Within r2SCAN+rVV10, the reaction MoCl5 → MoCl4* + Cl* at a full inhibitor layer of acetic acid (bound by AcOH + OH* → C2H3O2* + H2O; 4.1 per nm²) on amorphous TiO2 with 4.1×10¹⁴ OH/cm² (simulation cell cross-section 1.46 nm²) (remark: one patch of a glass that a learned potential made) is found to have a net Bader charge of the reacting Ti atom at the TS of 2.25 e, a net Bader charge of the reacting O atom at the TS of -1.00 e, a net Bader charge of the reacting Mo atom at the TS of 2.23 e and a net Bader charge of the reacting Cl atom at the TS of -0.57 e. Within ωB97M-V//ωB97X-D3(BJ), gaseous CS2 (name: carbon disulfide) (remark: not checked against measurements) is found to have an EA (adiabatic) of 0.43 eV and an anion vertical detachment energy of 1.31 eV. Within r²SCAN, wurtzite-type AlN with zinc substituted on 4.17% and silicon on 4.17% of the cation sites (zero pressure, single Al44Zn2Si2N48 SQS realization, uniform (no nucleation or domain walls) switching through the layered hexagonal structure) (remark: the same calculation in r2SCAN+rVV10 missed its lab check; real films switch at far lower fields) is found to have an intrinsic Ec from the steepest slope of the path (forward) of 34.7 MV/cm and an intrinsic coercive field from the maximum slope of the switching path, backward of 34.8 MV/cm. Within r²SCAN, Sn at the Σ13 (431)[-111] symmetric tilt grain boundary in bcc Mo (substituting for Mo 2.3 Å from the boundary plane, one solute atom per 1.01 nm²) (remark: this method missed its lab check) is found to have a segregation energy ΔE_seg from a bulk Mo substitutional site (negative if bound) of -0.22 eV.